Calculated properties

crystal	symmetry	system	theory	remark	result
WMo3S7Te	Pm	-	r²SCAN+rVV10	-	harmonic average of the effective mass of holes over crystal directions 0.871 m₀
Ag2 Al4 Cu1 Ir1	P3m1	+1% isotropic strain within the (0001) plane	HSE06 hybrid DFT	-	electronic density of states near the Fermi level (within about 0.2 eV) 0.190 states/eV per atom
Al6 Co1 Cu4 Fe1	Amm2	-	HSE06 hybrid DFT	-	calculated energy gap 0.00 eV
Ni2 Se1 Te1 Y7	Imm2	-0.5% strain applied along the [001] axis	HSE06 hybrid DFT	doubtful: the average over energy may be far from the value at the Fermi level itself, and can even change the other way	electronic density of states near the Fermi level (within about 0.4 eV) 0.641 states/eV per atom